Computed values

Nb₃WSe₈ (Cm, #8) by HSE06+D3(BJ) => average DOS within approximately ±0.4 eV of the Fermi level 0.414 states/eV per atom
IrZnGa (P-62m, #189), v_{Ga}×, relative to the pure elements, supercell of 27 atoms by r²SCAN+SOC (remark: doubtful: it includes the strain energy of another functional's geometry) => E_form 1.84 eV
Ge₂SSe (Pmc2₁, #26), sheet, 2-layer-thick film by rev-vdW-DF2 => mean nearest-neighbour distance 2.480 Å, thickness between the outermost atoms 7.999 Å, mean interlayer distance 5.372 Å
Co6AlSi (P4/mmm) by HSE06 (remark: doubtful: the cells may be in different spin or electronic states, so their differences needn't come from the stated change) => average DOS within approximately ±0.4 eV of the Fermi level 0.331 states/eV per atom, degree of spin polarisation around E_F -25.31 %, largest single-site spin moment (m_max) 2.191 μ_B
spinel ZnGa2O4 (Fd-3m), Au substituting for Ga, 25% Au by r2SCAN => average distance from the impurity site to the 6 nearest atoms 2.178 Å, atomic volume change ΔΩ/Ω_0 5.988 %
CdHg₅STe₅ (Cm, #8) by r2SCAN => lattice parameter a 15.17 Å, b lattice parameter 4.570 Å, unit cell dimension c 12.89 Å
Pd₃Se₄ (C2/m, #12) by r²SCAN+D3(BJ) => lattice parameter a 6.498 Å, b lattice parameter 3.737 Å, unit cell dimension c 11.37 Å, density 7.790 g/cm3, mean nearest-neighbour distance 2.474 Å, average distance d_avg from Se to the 3 nearest atoms 2.480 Å
V₃Te₂ (I4/mmm, #139), sheet, 1 layer thick by HSE06+D3(BJ) => calculated energy gap 0.00 eV